DFT results

orthorhombic CdZnO2(010) [Pmc21], thickness t = 18.0 Å by DFT (PBEsol) -> ionization energy 5.60 eV
Sc2SeTeS, 2D slab by hybrid DFT (HSE06) (remark: doubtful) -> electron affinity 4.70 eV
cubic perovskite potassium nickel trifluoride [Pm-3m] by vdW-DF-cx (remark: not the ground state) -> largest spin moment on one atom 1.718 μB; vs expt.: ordered moment = 1.9 μB (perovskite, for Ni, neutron diffraction)
YAl4N5 [C2/m], (100) surface, 4.3 Å film by PET-OMat-S (machine-learned potential) -> surface energy 2.85 J/m2
CoNi2Si6 [Immm], (100) surface, 3.8 Å film by PET-OMat-S (machine-learned potential) -> surface energy 1.38 J/m2
xenotime yttrium orthophosphate [I41/amd], Ge substituting for P, 1 out of 6 by DFT (r2SCAN) -> lattice constant a 6.932 Å, lattice constant c 6.102 Å, mean distance from the doped site to its 4 nearest neighbours 1.739 Å, change in volume per atom 2.405 %
trigonal WSiC2 [P3m1], N substituting for C (next to 3 Si and 1 W), 1 out of 16 by DFT-LDA -> density of states within about 0.4 eV of the Fermi level 0.331 states/eV per atom
orthorhombic RuZnB4 [Pmm2] by DFT (PBEsol) -> density of states within about 0.2 eV of the Fermi level 0.383 states/eV per atom
Pd2Si [P-62m], (10-10) surface, 5.6 Å film by DFT (PBE) -> density of states within about 0.2 eV of the Fermi level 0.287 states/eV per atom
niobium monoboride, slab model of the (001) surface, about 8 Å thick, with molybdenum in place of the outermost niobium by DFT (PBE) -> mean distance to the nearest neighbour 2.050 Å, height between the outermost atoms 6.101 Å, distance from a replaced site to the nearest atom of the rest of the film 2.266 Å
monoclinic HfZr4CN4 [C2/m], neutral vacant N site (next to 3 Hf and 3 Zr), supercell size: 30 atoms, reference: pure elements by DFT (PBE) (remark: doubtful: it includes the strain energy of another functional's geometry) -> defect formation energy 3.34 eV
monoclinic In2GaAlAs4(010) [Cm], thickness t = 6.3 Å by PET-OMAD-S (machine-learned potential) -> surface energy 0.62 J/m2
rhombohedral SnCdTe2(11-20) [R-3m], thickness t = 8.7 Å by DFT (PBEsol) -> ionization energy 4.45 eV
wurtzite CdTe [P63mc], (10-10) surface, 8.1 Å film by DFT (PBE) -> electron affinity 3.97 eV; vs expt.: CdTe (zinc blende, F-43m): electron affinity = 4.3 eV
monoclinic Sc3In2N5 [C2/m] by DFT (PBEsol) -> calculated band gap 1.16 eV
monoclinic NaY2ScS4(010) [C2/m], thickness t = 9.7 Å by DFT (PBE) -> mean distance to the nearest neighbour 2.631 Å, distance between the film's outermost nuclei 7.931 Å, shortest distance between two atoms 2.455 Å
Cu2Sb [P4/nmm], P substituting for Sb, 1 in 8 by MACE-MPA-0 (machine-learned potential) -> substitution energy 0.30 eV
hexagonal WMoS3Te [P-6m2], Br substituting for S (site 1 of 3), 1 out of 18 by PBE+D3(BJ) (remark: doubtful) -> net spin moment of the cell 0.006 μB, largest spin moment on one atom 0.001 μB
orthorhombic GaAlN2(010) [Pmc21], thickness t = 16.5 Å by DFT (PBEsol) -> electron affinity 3.62 eV
trigonal AlIn2B3N6 [P31m] by PET-MAD-S 1.6 (machine-learned potential) -> highest zone-centre vibration of the computed cell 1119 cm⁻¹
rhombohedral BeGeAs2(11-20) [R3m], thickness t = 5.7 Å by DFT (PBEsol) -> work function 5.34 eV
tetragonal aluminum nitride [I4/mmm], neutral N self-interstitial, biaxially strained by -2% in the (001) plane, cell of 32 atoms by DFT-LDA -> net spin moment of the cell 1 μB, largest spin moment on one atom 0.321 μB
rhombohedral Ge2TeSe(11-20) [R3m], thickness t = 8.1 Å by DFT (PBE) -> ionization energy 4.81 eV
LiSbO3 [R-3] by DFT (PBE) -> energy of formation -1.69 eV/atom